Simulation summary

added Mo atom in borophosphosilicate glass, 3 B + 2 P per 14 Si, charge +2, Fermi level at mid-gap, mean over cells' lowest sites by r2SCAN (remark: not checked against measurements; the glass is a bond-switching model) → solution energy referenced to bulk Mo 3.97 eV, insertion energy relative to an isolated Mo atom -1.64 eV
cubic HfN (Fm-3m), I bound to the N vacancy, I next to 6 Hf and 12 N, including the vacancy's formation, I taken from HI with release of H2, removed N referred to the pure element by r2SCAN (remark: not checked against measurements; the small cell strains the trapped impurity, raising its energy) → solution energy E_sol excluding zero-point energy 11.89 eV, solution energy E_sol including zero-point energy 11.93 eV
tetragonal NbAl3 (I4/mmm), Hf substitutional on Al, the lowest of the inequivalent sites, rich limits set by the pure elements or spontaneous vacancies, ignoring other compounds by optB86b-vdW on r2SCAN geometries (remark: not checked against measurements) → solution energy of Hf under Nb-rich conditions, relative to bulk Hf 0.28 eV, solution energy of Hf under Al-rich conditions, relative to bulk Hf 0.84 eV
Li interstitial in a-W36Si14N50, relaxed from the largest voids, mean over sites by PBEsol on r2SCAN geometries (remark: not checked against measurements; a learned potential made the glass; an estimate, as the glass settled further at some sites) → solution energy referenced to bulk Li -1.73 eV
orthorhombic RhSi (Pnma), Cu substitutional on Si by RPBE on r2SCAN geometries (remark: not checked against measurements) → dissolution energy of Cu with elemental bulk Cu and Si as reference states 2.33 eV
Os (P63/mmc), interstitial F, most stable site, F next to 4 Os, F taken from HF with release of H2 by r2SCAN+rVV10 on rescaled r2SCAN geometries (remark: not checked against measurements) → solution energy E_sol excluding zero-point energy 7.74 eV, ΔE_sol (with r2SCAN ZPE correction) 7.73 eV
tetragonal WSi2 (I4/mmm), He bound to the Si vacancy, He next to 9 Si and 5 W, including the vacancy's formation, He taken from He gas, removed Si referred to the pure element by r2SCAN+rVV10 on rescaled r2SCAN geometries (remark: not checked against measurements; vacancy energies converge slowly with the cell's size in this crystal) → solution energy E_sol excluding zero-point energy 4.03 eV, ΔE_sol (with r2SCAN ZPE correction) 4.14 eV
added Mg atom in borophosphosilicate glass, 3 B + 2 P per 14 Si, charge +2, Fermi level at mid-gap, mean over cells' lowest sites by r2SCAN+rVV10 on r2SCAN geometries (remark: not checked against measurements; the glass is a bond-switching model) → solution energy referenced to bulk Mg -1.46 eV, insertion energy relative to an isolated Mg atom -3.27 eV